{"compound": "TaZrC2", "space_group": "P4/mmm, tetragonal", "method": "RPBE", "remark": "doubtful: it includes the strain energy of another functional's geometry", "E_mix (ref. TaC and ZrC, both Fm-3m) [meV per atom]": -0.405}